{"compound": "BaZnTiSe₄", "space_group": "P4/nbm, #125", "method": "SevenNet-0 (machine-learned potential)", "V/N [Å3/atom]": 30}